First-principles data

one N2 molecule on free-standing graphene with a divacancy
functional: rev-vdW-DF2 on r²SCAN+rVV10 geometries
remark: r2SCAN+rVV10 missed its lab check on the few such cases measured; the molecule can also react with the sheet
adsorption energy at the physisorption minimum (negative for binding): -0.123 eV

clean monoclinic HfO₂(-111) slab, surface Hf atom (bonded to 6 O and H; 1.4 Å below the adsorbate-free surface's top heavy atom) beside intact adsorbed SiH3(NiPr2), at a coverage of 0.76/nm²
functional: r²SCAN ΔSCF on r²SCAN+rVV10 geometries
remark: its lab check passed, but had no case like this; at best metastable, as a reacted form is lower; less sure for a transition metal in a compound
ΔBE(Hf 4f7/2) vs. the substrate peak: -0.01 eV
Hf 4f7/2 XPS shift due to initial-state effects, measured from the substrate's own peak: 0.03 eV
final-state contribution to the Hf 4f7/2 core-level shift relative to the substrate peak: -0.04 eV

amorphous gallium zinc oxide (Ga:Zn = 1:5 in atomic ratio) with interstitial hydrogen, sample #2, 150 atoms
functional: HISS + transition-state theory with r²SCAN prefactors
remark: a learned potential made the glass; the activation energy is too high, to judge by measurements
Arrhenius Ea of defect diffusivity D, charge +1, 100–400 °C: 1.69 eV
lg(D0 / cm² s⁻¹), charge state +1, Arrhenius fit over 100–400 °C: -0.3

the gas-phase ion-pair formation e⁻ + LaCl2(OtBu) → LaCl(OtBu)⁺ + Cl⁻ + e⁻
functional: CCSD(T)//ωB97X-D3(BJ)
remark: not checked against measurements
thermodynamic threshold energy at 0 K: 6.94 eV